[MACE-MPA-0 (machine-learned potential)] rhombohedral AgBiO₂ (space group R3̄m): volume = 16 Å³ per atom